Computed values

baddeleyite-type hafnia, Lu–Li defect pair (Lu_Hf–Li_i), charge +1, spin 1/2, about C1 symmetry, nucleus: O with 3 Hf at 2.04 to 2.17 Å, 2.72 Å from the atom with the most spin
functional: HSE06
isotropic ¹⁷O hyperfine coupling a: -11.6 MHz
axial ¹⁷O hyperfine coupling b (A∥ = a + 2b): -11.9 MHz
quadrupole coupling eQVzz/h of ¹⁷O: -1.35 MHz
field-gradient asymmetry η: 0.56
net spin on the atom (in its Voronoi cell): 0.068 electrons
net s spin on the atom (in its PAW sphere): 0.002 electrons

theta-aluminum oxide, Ga–N defect pair (Ga_Al–N_O), charge 0, spin 1/2, on the Al site with 4 O at a mean 1.77 Å and the O site with 3 Al at a mean 1.79 Å, about C1 symmetry, nucleus: O with 3 Al at 1.75 to 1.88 Å, 2.85 Å from the atom with the most spin
functional: HSE06
isotropic ¹⁷O hyperfine coupling a: -2.31 MHz
axial ¹⁷O hyperfine coupling b (A∥ = a + 2b): -2.37 MHz
quadrupole coupling eQVzz/h of ¹⁷O: 3.01 MHz
field-gradient asymmetry η: 0.16
net spin on the atom (in its Voronoi cell): 0.011 electrons
net p spin on the atom (in its PAW sphere): 0.010 electrons

HZO (space group Pc), Ta–H defect pair (Ta_Hf–H_i), polar orthorhombic phase, Hf and Zr in alternate (001) planes, charge +1, spin 1/2, about C1 symmetry, nucleus: O with 1 Ta at 2.13 Å, 2 Zr at 2.16 to 2.26 Å, 1 Hf at 2.26 Å and 1 H at 2.43 Å, 2.13 Å from the atom with the most spin
functional: DD-PBE0 on HSE06 geometries
remark: this charge is never the stable one
isotropic ¹⁷O hyperfine coupling a: 1.46 MHz
axial ¹⁷O hyperfine coupling b (A∥ = a + 2b): -4.01 MHz
quadrupole coupling eQVzz/h of ¹⁷O: 0.94 MHz
net spin on the atom (in its Voronoi cell): 0.039 electrons

monoclinic ZrO2 (space group P21/c), Si on Zr's site next to interstitial O, charge -1, spin 1/2, about C1 symmetry, nucleus: O with 3 Zr at 2.01 to 2.16 Å and 1 O at 2.29 Å, 2.29 Å from the atom with the most spin
functional: PBEsol on HSE06 geometries
remark: this charge is never the stable one
isotropic ¹⁷O hyperfine coupling a: -4.96 MHz
axial ¹⁷O hyperfine coupling b (A∥ = a + 2b): -7.73 MHz
quadrupole coupling eQVzz/h of ¹⁷O: 1.92 MHz
net spin on the atom (in its Voronoi cell): 0.046 electrons